DFT results

| formula | case | theory | result |
|---|---|---|---|
| CoCl<sub>2</sub>(g) + CH<sub>3</sub>CH(CH<sub>3</sub>)OH(g) → Co(CH<sub>3</sub>CH(CH<sub>3</sub>)O)Cl(g) + HCl(g) | - | ωB97X-D3(BJ) | Co-O distance (new bond, first product) 1.73 angstrom; MBO of the newly formed Co–O bond in product 1 1.05; Hirshfeld charge q(Co) in the first product 0.44 e; length of the newly formed H–Cl bond in the second product 1.28 angstrom; MBO(H–Cl) for the new bond in the second product 0.99 |
| transition state of the gas-phase ligand exchange Co(acac)2 + SiH(CH3)3 → CoH(acac) + Si(CH3)3(OC(CH3)(CHC(CH3)(O))) | quartet path; acac: acetylacetonate | ωB97X-D3(BJ) | bond-breaking Co···O distance 2.04 angstrom; MBO of the breaking Co–O bond 0.56; bond-breaking Si···H distance 1.68 angstrom; MBO of the breaking Si–H bond 0.53; length of the developing cobalt–hydrogen bond 1.68 angstrom; Co–H Mayer bond order (forming bond) 0.45 |